Simulation summary

Calculations on a neutral Sn-on-Si antisite in SnSiO4 (Cmmm) (24-atom cell) with DFT-PBE yield a computed maximum bandgap in the neighbourhood of the Fermi energy of 2.375 eV and a computed energy gap between occupied and unoccupied states of 2.375 eV.
With DFT-PBEsol, we obtain for cubic Ti2C a cell volume per atom of 13.0 Å3/atom.
Calculations on In4GaTe5 (R-3m, rhombohedral) with DFT-r2SCAN yield an electronic density of states near the Fermi level (within about 0.4 eV) of 0.430 states/eV per atom.
With DFT-PBE, we obtain for a scandium atom occupying a tantalum lattice site (Sc_Ta) in a sheet of TaS2 (+4% in-plane biaxial strain, 1 in 12 substituted) an energy of substitution of -1.02 eV.
Calculations on TaNbMoWAs8 (Cm, monoclinic) with DFT (LDA) (remark: doubtful: it includes the strain energy of another functional's geometry) yield a formation energy per atom of -0.38 eV atom⁻¹.
Calculations on a neutral H interstitial in TiSiC2 (P63mc) (32-atom cell) with DFT-PBE yield a maximum host-atom displacement of 0.833 angstrom.
With DFT-PBE, we obtain for Zn4SSe2Te(11-20) surface (P3m1, trigonal) (thickness t = 8.2 Å) a specific surface energy of 0.19 J/m^2.
With B3LYP, we obtain for Al3PAs2 (I-4m2, tetragonal) a computed maximum bandgap in the neighbourhood of the Fermi energy of 2.790 eV and a computed energy gap between occupied and unoccupied states of 2.790 eV.
With DFT-PBEsol, we obtain for PbCdTe2(11-20) surface (R-3m, rhombohedral) (thickness t = 4.4 Å) a nearest-neighbor distance averaged over all atoms of 2.835 angstrom, a vertical distance between the film's topmost and bottommost nuclei of 2.465 angstrom and a shortest interatomic distance d_min of 2.789 angstrom.
Calculations on LaY2AlO6 (R3, rhombohedral) with DFT-PBEsol yield an incompressibility of 148 GPa.
Calculations on the (010) surface of TiTaSi4 (Amm2) (5.3 Å film) with DFT-PBEsol yield a work function Φ of 4.69 eV.
With DFT-PBEsol, we obtain for Nb substituting for Zr in ZrO2 (Pca21) (1 in 8) an energy of substitution of 3.28 eV.